{"formula": "SiC", "sg": "P63mc", "case": "interstitial Ni at the Si core of the Frank partial of vacancy type, 4H polytype, Burgers vector 1/4[0001], line along ⟨11-20⟩, fault plane (0001), lowest core structure found, one defect per 12.3 Å of line", "xc": "DFT-r2SCAN", "distance from Ni to its nearest atom (at the core, charge +1) [Å]": 2.12, "Löwdin charge of Ni (at the core, charge +1) [e]": 0.55, "distance of its best site from the core's centre (charge +1) [Å]": 1.2, "excess Voronoi volume of its best site in the clean core (charge +1) [%]": 12.6}
{"formula": "extra Ni atom in ordinary-density amorphous SiO2 built by bond switching", "case": "defect charge +2, energetically preferred site of each cell, arithmetic mean over cells", "xc": "DFT-r2SCAN", "remark": "this method missed its lab check; the glass is a bond-switching model", "distance from Ni to its nearest atom [Å]": 2.00}
{"formula": "GaP", "sg": "F-43m", "case": "interstitial Ni at the Ga core of the Lomer edge dislocation, Burgers vector 1/2⟨110⟩, line along ⟨110⟩, glide plane (001), core structure: 5/7 ring, one defect per 15.4 Å of line", "xc": "DFT-r2SCAN", "remark": "the crystal between the cell's cores is strongly sheared", "distance from Ni to its nearest atom (in the bulk, charge 0) [Å]": 2.26, "Löwdin charge of Ni (in the bulk, charge 0) [e]": 0.52, "relaxation volume (in the bulk, charge 0) [Å³]": 6.0}